First-principles data

Task: estimate the PBE0-D3(BJ)/SMD//B3LYP-D4 with 12 explicit outer waters result for the aqueous half-reaction [MoO3F(H2O)2]⁻ + e⁻ ⇌ [MoOF(OH)4]²⁻ (remark: the method's mean absolute error on like measurements is 0.19 V).
Answer: standard reduction potential vs SHE -0.42 V

Q: What does rev-vdW-DF2 give for *Al(CH3)2ClI → *Al(CH3)2Cl + *I on Al3Ta(110) (Al-terminated) (remark: this method puts whole depositions too far uphill)?
A: The reaction energy (each species adsorbed separately) is -0.37 eV.

Q: What does DFT-r2SCAN give for an O atom (bonded to 2 Ga; 2.80 Å from the defect) at an O vacancy holding two H (charge 0; as two H on metals; the missing O was bonded to 2 In, 1 Ga and 1 Zn; nearest metals Zn at 1.9 Å, Ga at 2.1 Å, In at 2.5 Å, In at 3.1 Å and In at 3.6 Å) in In-Ga-Zn oxide (amorphous, 3:2:1 metal atomic ratio) (remark: not checked against measurements; a learned potential made the glass; with the core hole its sign may differ)?
A: The initial-state O 1s binding-energy shift (relative to its element's mean in the defect-free film) is -0.23 eV and the initial-state O 1s binding-energy shift (relative to the same atom without the defect) is -0.22 eV.

Q: What does r2SCAN+rVV10 give for a top Al atom (originally bonded to 3 O and 3 F) carrying 2 C2H5 (the surface has 2 F fewer) on surface-fluorinated α-Al2O3(0001), 15.3 F nm⁻² (1.37 nm² surface cell)?
A: The Bader charge of the Al atom is 2.55 e, the total Bader charge of the ligands is -1.52 e, the outward displacement of the Al atom is 0.14 Å, the length of the Al atom's shortest bond to the surface is 1.82 Å and the number of the Al atom's remaining bonds to the surface is 4.

Q: What does r2SCAN + T-matrix and Boltzmann transport give for interstitial Na in zinc-blende BP [F-43m] (charge +1, no free-carrier scattering, 1e20 defects/cm³) (remark: this method missed its lab check on dopants that give free carriers)?
A: The mean phonon-defect scattering rate from the force-constant change alone (1.5 THz) is 0.033 ns⁻¹, the mean phonon-defect scattering rate from the force-constant change alone (2 THz) is 0.11 ns⁻¹, the mean phonon-defect scattering rate from the force-constant change alone (3 THz) is 0.55 ns⁻¹, the mean phonon-defect scattering rate from the force-constant change alone (4 THz) is 1.8 ns⁻¹, the mean phonon-defect scattering rate from the force-constant change alone (6 THz) is 12 ns⁻¹ and the mean phonon-defect scattering rate from the force-constant change alone (8 THz) is 65 ns⁻¹.

Task: estimate the ωB97M-V/SMD//B3LYP-D4 result for the aqueous cleavage of the Si-O bond of Si(OSi(OH)3)F2-OSi(OH)3 (a cluster model of SiO2) by water (3 further explicit waters, in pure water, an alternative to the lowest path found, associative path) (remark: this method missed its lab check).
Answer: Gibbs energy barrier at 25 °C (largest rise from the reactants or any minimum reached first) 39.2 kJ/mol

Task: estimate the r2SCAN ΔSCF on r2SCAN+rVV10 geometries result for a C atom (bonded to O and Ru, and to Cu of the surface; one of 2 alike) of intact adsorbed tricarbonyl(1,3-cyclohexadiene)ruthenium on clean Cu(111) surface (θ = 1.14 nm⁻²) (remark: its lab check passed, but had no case like this; at best metastable, as a reacted form is lower).
Answer: core-level C 1s binding energy (from the Fermi level, calibrated to one measured line) 285.97 eV

Q: What does PBE0-D3(BJ)/SMD//B3LYP-D4 give for the aqueous cleavage of the Si-Cl bond of SiCl2(OH)-Cl by water (3 further explicit waters, in pure water, associative path) (remark: this method missed its lab check)?
A: The Gibbs energy barrier at 25 °C (largest rise from the reactants or any minimum reached first) is 39.1 kJ/mol and the log10 of the Eyring rate per bond in s⁻¹ (25 °C, in pure water) is 5.9.

Task: estimate the LAK result for orthorhombic Au3Zr [Pmmn] (cell chosen so that a < b) (remark: not checked against measurements).
Answer: Fermi surface area summed over both spins 22.0 Å⁻², mean Fermi velocity 5.44 ×10⁵ m/s and density of states at the Fermi level 0.494 states/(eV atom)

Task: estimate the r2SCAN on r2SCAN+rVV10 geometries result for a Ru atom (bonded to 9 C, and to Si of the surface) of intact adsorbed RuCp2 on unpassivated silicon (100) in the p(2×2) tilted-dimer structure (θ = 0.85 nm⁻²) (remark: partly dissociated, with a bond stretched by over 18%).
Answer: Bader charge of Ru (ground state) 0.36 e, Bader charge of Ru (with the core hole, counting its charge) 0.06 e and adsorbate's gain of Bader electrons with the core hole (which overstates the charge transfer) 0.43

Task: estimate the HSE06+rVV10 on r2SCAN+rVV10 geometries result for Re/1T-PtSe2 monolayer with one upper-face Se monovacancy (one Re atom, no substrate) (remark: not checked against measurements; from below, a trap on the path costs more to leave).
Answer: barrier to pass through the sheet from where it lands (from above) 2.12 eV and barrier to pass through the sheet from where it lands (from below) 1.21 eV

Q: What does transition-state theory on rev-vdW-DF2//r2SCAN+rVV10 give for the reaction N-H* + MoCl5 → N-MoCl4* + HCl at a full inhibitor layer of 1,2,4-triazole (bound by triazole + NH2* → C2H2N3* + NH3; 3.4 per nm²), less one molecule per cell, on amorphous Si3N4 with 4.3 NH2 and 4.3 NH per nm² (1.16 nm² cell, gas at 10 Pa) (remark: not checked against measurements; an unconfirmed saddle; its edge-sharing tetrahedra may be unusually reactive; one patch of a glass that a learned potential made; the slab has a lower form; with estimated vibrations)?
A: The Arrhenius activation energy of the reaction from the adsorbed state (400 °C) is 1.55 eV, the log10 of the rate constant of the reaction from the adsorbed state in s⁻¹ (400 °C) is 1.6, the log10 of the reverse rate constant in s⁻¹ (400 °C) is 11.0 and the log10 of the reaction probability per collision (400 °C) is -5.7.